{"compound": "orthorhombic MgZnO2 (Pmc2₁) doped with Sb at 3.12% of the Mg sites, i.e. 6.6×10²⁰ Sb per cm³", "system": "ordered alloy, periodic dopants in charge state q = 0, undoped lattice parameters from r2SCAN, w/o SOC", "method": "TASK on r2SCAN geometries", "remark": "not checked against measurements", "Bloch spectral weight of the unfolded band at the Fermi level E_F [%]": 67, "Sb-projected weight of the band at E_F [%]": 16, "host band weight on the substitution site before doping (at the Fermi surface) [%]": 0.3}